crystal  method  result
hexagonal La(0001) on InGaP₂(112) [zincblende (110)]  r2SCAN+rVV10  shortest nearest-neighbor distance across the interface 2.87 Å; interfacial dipole energy -1.08 eV
NbAs(103) on ThSe₂(001)  r2SCAN+rVV10  shortest nearest-neighbor distance across the interface 2.65 Å; interfacial dipole energy 0.35 eV
Au(100) on CsF(100)  r2SCAN+rVV10  shortest nearest-neighbor distance across the interface 3.88 Å; interfacial dipole energy 0.63 eV
Ir₂Si(100) on BaTe(100)  r2SCAN+rVV10  shortest nearest-neighbor distance across the interface 2.66 Å; interfacial dipole energy 1.41 eV
Pm-3m TmMg(100) on F-43m SiGe(110)  r2SCAN+rVV10  shortest nearest-neighbor distance across the interface 2.73 Å; interfacial dipole energy -1.56 eV
V₃Sn(110) on InGaP₂(100) [zincblende (110)]  r2SCAN+rVV10  shortest nearest-neighbor distance across the interface 2.26 Å; interfacial dipole energy -0.85 eV
TaS₂(0001) on Mg₂Ge(111)  r2SCAN+rVV10  shortest nearest-neighbor distance across the interface 2.45 Å; interfacial dipole energy 2.80 eV
TiAl(101) on Bi₂Se₃O₁₀(110)  r2SCAN+rVV10  shortest nearest-neighbor distance across the interface 1.75 Å; interfacial dipole energy -0.50 eV
Ccce AuSn4(001) on P-3m1 Sm2O2S(0001)  r2SCAN+rVV10  shortest nearest-neighbor distance across the interface 2.28 Å; interfacial dipole energy 1.46 eV
BaNb₄O₆(100) on NaYS₂(101̄4)  r2SCAN+rVV10  shortest nearest-neighbor distance across the interface 2.41 Å; interfacial dipole energy -0.27 eV
PtSe₂(0001) on InGaAs₂(100) [zincblende (110)]  r2SCAN+rVV10  shortest nearest-neighbor distance across the interface 3.07 Å; interfacial dipole energy 0.23 eV
Hf₅Te₄(110) on SrO(100)  r2SCAN+rVV10  shortest nearest-neighbor distance across the interface 2.08 Å; interfacial dipole energy 3.50 eV
Ta₃AlC₂(0001) on KLaO₂(101̄4)  r2SCAN+rVV10  shortest nearest-neighbor distance across the interface 2.05 Å; interfacial dipole energy 4.20 eV
I-4 Ni3P(110) on P4/nmm BaHI(001)  r2SCAN+rVV10  shortest nearest-neighbor distance across the interface 2.61 Å; interfacial dipole energy 0.68 eV
I4/mcm CoSn2(101) on Pnma BaCu2S2(001)  r2SCAN+rVV10  shortest nearest-neighbor distance across the interface 2.27 Å; interfacial dipole energy -0.42 eV
Na₂Se(111) on KMgH₃(100)  r2SCAN+rVV10  shortest nearest-neighbor distance across the interface 2.16 Å
fcc Co(100) on ZrTe(101̄0)  r2SCAN+rVV10  shortest nearest-neighbor distance across the interface 2.55 Å; contact potential difference Φ(Co) − Φ(ZrTe) -0.07 eV
LaRh₂(111) on Ta₂O₅(100)  r2SCAN+rVV10  shortest nearest-neighbor distance across the interface 2.18 Å; interfacial dipole energy -1.52 eV
BaPd(111) on Ga₄GeO₈(001)  r2SCAN+rVV10  shortest nearest-neighbor distance across the interface 2.55 Å; interfacial dipole energy -3.12 eV
PdTe₂(0001) on rhombohedral LaAlO₃(0001)  r2SCAN+rVV10  shortest nearest-neighbor distance across the interface 2.84 Å; interfacial dipole energy 0.51 eV
Ibam Ti6Ge5(010) on Pnma Ca2Sn(001)  r2SCAN+rVV10  shortest nearest-neighbor distance across the interface 2.85 Å; interfacial dipole energy 1.16 eV
Ti(0001) on CuSbS₂(001)  r2SCAN+rVV10  shortest nearest-neighbor distance across the interface 2.28 Å; interfacial dipole energy -0.10 eV
PtSn₂(110) on AlSb(110)  r2SCAN+rVV10  shortest nearest-neighbor distance across the interface 2.48 Å; interfacial dipole energy -0.23 eV
P63/mmc Ru(0001) on Pnma Sr3GeO(100)  r2SCAN+rVV10  shortest nearest-neighbor distance across the interface 2.52 Å; interfacial dipole energy 3.00 eV